Calculated properties

| formula | system | theory | remark | total-energy difference E$_{tot}$ − E$_{tot}$(AbbA BcA) [meV per unit cell] |
|---|---|---|---|---|
| parallel bilayer of CdI2-type ZnCl2 on GaS midway between AbbA BcA and AbbA CaB stacking | stacking listed bottom to top, anions in uppercase, layers strained to a common in-plane lattice constant | HSE06-D3(BJ) on r²SCAN+rVV10 geometries | not checked against measurements; sensitive to the layer spacing, which this method didn't relax | 12.82 |